DFT results

rhombohedral strontium indium gallium oxide (Sr2In3GaO8) (No. 166) by GGA-PBEsol => ΔHf -2.0 eV/atom